Simulation summary

triclinic GdGe₆In₁₁SeTe₃₅ [P1]; r2SCAN+rVV10 (remark: the magnetic order is undecided); net magnetic moment μ: 0.13 μB/atom
Hf3TeSe [I4mm]; PBEsol; net magnetic moment μ: 0.00 μB/atom
LiSi2N3 [Cmc21]; HSE06; net magnetic moment μ: 0.00 μB/atom
PrIF2 [P-3m1]; r2SCAN+rVV10 (remark: 4f moments left out); net magnetic moment μ: 0.00 μB/atom
rhombohedral La₂Rb₂S₃ [R3̄m]; vdW-DF-cx; net magnetic moment μ: 0.00 μB/atom
CsCu3O4 [P4/mmm]; r2SCAN+U+rVV10; net magnetic moment μ: 0.00 μB/atom
orthorhombic AgLa₁₂Pd₁₁ScSn₁₁ [Amm2]; r²SCAN; net magnetic moment μ: 0.01 μB/atom
Mn5Si3C [P63/mcm]; r²SCAN; net magnetic moment μ: 1.34 μB/atom
H2Si2O3 [R-3]; r2SCAN+D4; net magnetic moment μ: 0.00 μB/atom
monoclinic IrLa₂O₆Ti [P2₁/c]; r²SCAN; net magnetic moment μ: 0.00 μB/atom
orthorhombic Ge₇O₂₀V₃ [Cmmm]; r2SCAN+U (remark: the magnetic order is undecided); net magnetic moment μ: 0.10 μB/atom
Ta16Ru7 [I4/mmm]; r²SCAN; net magnetic moment μ: 0.00 μB/atom
orthorhombic Mg₂O₆TeZn [Pna2₁]; r2SCAN+rVV10; net magnetic moment μ: 0.00 μB/atom
cubic CrF₆K₂Li [Fm3̄m]; r2SCAN+U (remark: the magnetic order is undecided); net magnetic moment μ: 0.00 μB/atom
monoclinic ordered Cs₀.₅Rb₀.₅Sn₀.₅Ge₀.₅I₂Br [P2₁]; r2SCAN+rVV10; net magnetic moment μ: 0.00 μB/atom
orthorhombic Mn₁₅O₁₆ [Cmmm]; r2SCAN+U; net magnetic moment μ: 0.10 μB/atom